1. gas-phase ion-pair formation e⁻ + BMe3 → BMe2⁺ + CH3⁻ + e⁻: PBE0-D3(BJ)//ωB97X-D3(BJ) (remark: not checked against measurements) thermochemical threshold Eth(0 K) 10.44 eV
2. α-cristobalite SiO2(101) with 4.9 single silanols per nm², band of the Si-O stretch of OH bonded to Hf and Si (mixed with the motion of the slab's own bonds; one mode per cell) at the reacting site after the step Hf-O-H* + ZrCl4 → Hf-O-ZrCl3* + HCl (earlier: HfCl4 binds at O-H and loses Cl as HCl, then H2O replaces the grafted group's Cl with OH, releasing HCl (three times)), 1.6 nm² cell: PBEsol (remark: the product may have lower forms) ⟨d⟩ of the stretching bonds 1.694 Å